First-principles data

[r²SCAN+rVV10//rev-vdW-DF2] H transfer from adsorbed CH3OH to adsorbed acac, giving Hacac* + CH3O*, on Mo(321), Hacac: acetylacetone (enol), acac: acetylacetonate (remark: the same calculation in rev-vdW-DF2 missed its lab check): activation barrier from the separately adsorbed reactants = 0.46 eV
[DFT (r2SCAN)] interstitial O in a non-crystalline In-Ga-Zn mixed oxide (In:Ga:Zn = 2:1:3 by moles of metal), charge -1, with O bonded to Zn at 1.92 Å, Ga at 1.92 Å, Zn at 1.96 Å, Zn at 2.08 Å (remark: a learned potential made the glass): Bader charge of that O = -1.20 e
[DFT (r2SCAN)] monoclinic InGaZnO4 in P2/m, (V_{O}–V_{Ga}) defect complex, no cation disorder, O site with first shell of 2 Ga + 2 Zn at mean distance 1.99 Å, net spin moment 1 μB in charge state 0 and 0 μB in charge state -1 (remark: from an extrapolated curve; such barriers missed their lab check, and real ones can be far lower): classical capture barrier from the configuration-coordinate curves (hole capture at charge -1) = 0.01 eV
[DFT (r2SCAN)] Ir in Fm-3m, Al-Al pair (Al on Ir's site), 108-site supercell, 4.72 Å apart, on lattice sites 4.72 Å apart, sharing 2 host neighbours: change in the relaxation volume on pairing = 0.0 Å³, largest displacement of a host atom = 0.02 Å, Bader charge of Al = 2.23 e, shortest Al-Ir distance = 2.71 Å, displacement of Al off the lattice site = 0.00 Å
[HSE06-D3(BJ)//r²SCAN+rVV10] methylated amorphous SiO2 (a model of SiOCH), with 2.8 Si-CH3 and 1.4 OH per nm², reaction O-H* + Ru(EtCp)2 → O-Ru(EtCp)* + EtCpH (Ru(EtCp)2 = bis(ethylcyclopentadienyl)ruthenium) at a full inhibitor layer of (dimethylamino)dimethyl(3,3,3-trifluoropropyl)silane (bound by SiMe2(C2H4CF3)(NMe2) + H* → SiC5H10F3* + C2H7N; 0.7 per nm²), 1.45 nm² cell (remark: not checked against measurements; includes a rearrangement of the surface; one patch of a glass that a learned potential made; the slab may have a lower form): reaction energy (from the separated reactants to the adsorbed products) = 1.17 eV, reaction energy (from the separated reactants to the separated products) = 2.48 eV
[r²SCAN+rVV10] m-HfO2 (-111) slab in vacuum (P21/c, 10 cation layers), nothing adsorbed on either face (remark: not checked against measurements): mean bond length in cation layer 1 (counted from the surface, mean of both faces) = 2.106 Å, mean bond length in cation layer 2 (counted from the surface, mean of both faces) = 2.125 Å, mean bond length in cation layer 3 (counted from the surface, mean of both faces) = 2.125 Å, mean bond length in cation layer 4 (counted from the surface, mean of both faces) = 2.125 Å, mean bond length in cation layer 5 (counted from the surface, mean of both faces) = 2.125 Å
[transition-state theory on rev-vdW-DF2//r²SCAN+rVV10] a-Si3N4 slab terminated by NH2 (4.3 nm⁻²) and NH (4.3 nm⁻²), reaction N-H* + SiMe3(NHSiMe3) → N-SiMe3* + SiMe3(NH2) (SiMe3(NHSiMe3) = hexamethyldisilazane), A = 1.16 nm², P = 10 Pa (remark: not checked against measurements; its edge-sharing tetrahedra may be unusually reactive; one patch of a glass that a learned potential made; the slab has a lower form): Arrhenius activation energy of desorption of the gaseous product (250 °C) = 0.65 eV, log10 of the rate constant of desorption of the gaseous product in s⁻¹ (250 °C) = 12.1
[DFT (r2SCAN)] diamond cubic Si in Fd-3m, interstitial B, net spin 0 μB at charge +1 and 1 μB at charge 0 (remark: one charge is never the lowest (negative U); from an extrapolated curve; such values missed their lab check): relaxation energy (charge 0, from the geometry of charge +1) = 0.54 eV, Huang Rhys factor (charge 0, from the geometry of charge +1) = 26
[r²SCAN+rVV10] wurtzite AlN with 33.3% Gd on the cation sublattice, (0001) film, 0% epitaxial strain, one Al32Gd16N48 SQS supercell: mean Born effective charge of Al (perpendicular to c) = 2.64 e, mean Born effective charge of Al (along c) = 2.74 e, mean Born effective charge of Gd (perpendicular to c) = 3.21 e, mean Born effective charge of Gd (along c) = 3.37 e, mean Born effective charge of N (perpendicular to c) = -2.83 e, mean Born effective charge of N (along c) = -2.95 e
[r²SCAN+rVV10//rev-vdW-DF2] reaction Ti(N(CH3)2)2(NH3)Cl* → Ti(N(CH3)2)2(NH3)* + Cl* on N/Ti-terminated TiN(100) (remark: this method puts whole depositions too far uphill): reaction energy (each species adsorbed separately) = 0.83 eV
[harmonic transition-state theory on optB88-vdW//rev-vdW-DF2] conversion of surface-bound WCl5 and AlH3Cl into surface-bound WHCl5 and AlH2Cl on W(110) (remark: the same calculation in rev-vdW-DF2 missed its lab check on barriers; the barrier may be far too high, as the path may not begin at the reactant's lowest pose; only an estimate, as no saddle converged): log10 of the forward rate constant in s⁻¹ (200 °C, per site at unit coverages) = -5.9, log10 of the forward rate constant in s⁻¹ (300 °C, per site at unit coverages) = -2.7, log10 of the forward rate constant in s⁻¹ (400 °C, per site at unit coverages) = -0.5
[DFT (r2SCAN)] Al3Sc in Pm-3m, free-standing 3.07 nm thick (111) film, 13 atomic layers, with 3.5 H atoms/nm² adsorbed in an ordered layer on the top face: density of states at the Fermi level (per atom of the conductor) = 0.315 states/(eV atom)
[rev-vdW-DF2] CH3C* → CH3* + C* on the Si-terminated (011) surface of MnP-type RhSi (b < a < c): C-C distance in the transition state (breaking bond) = 2.08 Å, magnitude of the transition state's imaginary frequency (rigid slab) = 409 cm-1, net Bader charge on the adsorbate in the transition state = -1.58 e, zero-point correction to the forward barrier = -0.08 eV
[B3LYP-D4/C-PCM with no outer waters] [TeO(C2H4NO2)(OH)4]⁻ dissolved in water, octahedral, singlet, ligand bound by 1 amine N; ligand, in any protonation state: glycinate: O-H bond length of the most positive H = 0.974 Å, zero-point energy = 334.3 kJ/mol, coordination number of Te = 6
[DFT (r2SCAN)] tetragonal NbP in I41md, free-standing wire, 0.61 nm across and running along [100],, longitudinal transport at 300 K, one 6-atom Nb3P3 unit per period (remark: not checked against measurements): ballistic conductance (Fermi level shifted by -0.2 eV) = 4.99 G₀, ballistic conductance (Fermi level shifted by -0.1 eV) = 4.96 G₀, ballistic conductance (Fermi level shifted by +0.1 eV) = 4.99 G₀, ballistic conductance (Fermi level shifted by +0.2 eV) = 4.78 G₀
[RPBE] WSi2 in I4/mmm, off-center B on W's site (remark: not checked against measurements): formation energy relative to that of B's most stable site (extreme W-rich limit, where a native defect costs no energy) = 7.27 eV, formation energy relative to that of B's most stable site (extreme Si-rich limit, where a native defect costs no energy) = 0.00 eV, formation energy relative to that of B's most stable site (chemical potentials midway between their two extremes) = 3.63 eV
[harmonic transition-state theory on optB88-vdW//rev-vdW-DF2] reaction NH3* → NH2* + H* on Ru(0001) precovered with 2.0 tmm per nm², 1.02 nm² cell, tmm: trimethylenemethane (remark: the same calculation in rev-vdW-DF2 missed its lab check on clean surfaces' barriers; any barrier to entering the layer is left out): log10 of the reaction probability per collision from the gas (300 °C, if the layer doesn't block it) = -4.7
[r²SCAN+rVV10] zinc-blende InAs in F-43m, interstitial Ti: Bader charge of the Ti atom (defect charge +3) = 1.39 e, Bader charge of the Ti atom (defect charge +2) = 1.25 e
[r²SCAN ΔSCF on r²SCAN+rVV10 geometries] clean RuAl(110) slab, Cl atom (bonded to W, and to Ru of the surface; Cl-W 2.42 Å, Cl-surface Ru 2.44 Å) of intact adsorbed WOCl4, θ = 1.00 nm⁻² (remark: its lab check passed, but had no case like this; at best metastable, as a reacted form is lower): core-level Cl 2p3/2 binding energy (from the Fermi level, calibrated to one measured line) = 198.59 eV
[LAK on r²SCAN geometries] non-crystalline Ga-Zn oxide of metal composition Ga:Zn = 1:5, O atom (bonded to 4 Zn; 2.76 Å from the defect) at an O vacancy (charge 0; the missing O was bonded to 4 Zn; nearest metals Zn at 1.4 Å, Zn at 1.9 Å, Zn at 1.9 Å, Ga at 3.3 Å and Zn at 3.5 Å) (remark: such values missed their lab check; a learned potential made the glass): quadrupole coupling C_Q of ¹⁷O = -2.56 MHz
[PBEsol on r²SCAN geometries] tetragonal TiAl3 in I4/mmm, vacancy-mediated Cu diffusion, substitutional on the Al site, paired with V_Al (remark: not checked against measurements; activation energies built on it missed their lab check): migration barrier (within the (001) plane) = 1.36 eV, upper bound on the migration barrier (in all three dimensions) = 1.81 eV, top of the highest hop in which the guest moves (above the lowest guest-vacancy pair) = 1.37 eV
[ωB97M-V//ωB97X-D3(BJ)] gas-phase atomization of CoF to Co + F (remark: not checked against measurements; a ground state's spin is unsure; spin-contaminated): bond dissociation energy at 0 K = 4.87 eV
[ωB97X-D3(BJ)] bimolecular gas-phase abstraction step H + MoO2F2 → MoO2F + HF: reaction entropy at 298 K and 1 bar = 53.4 J/(mol K), zero-point contribution to the reaction enthalpy = 15.6 kJ/mol
[transition-state theory on ωB97M-V//PBE0-D3(BJ)] gas-phase reaction Sn(OEt)4 + HF → SnF(OEt)3 + EtOH (remark: not checked against measurements; the saddle lies below the separated products; the reactants first form a complex; the barrier from the reactants' complex may be much higher): log10 of the rate per molecule in s⁻¹ under 100 Pa of the co-reactant (200 °C) = 6.2, log10 of the rate per molecule in s⁻¹ under 100 Pa of the co-reactant (300 °C) = 5.5, log10 of the rate per molecule in s⁻¹ under 100 Pa of the co-reactant (400 °C) = 5.1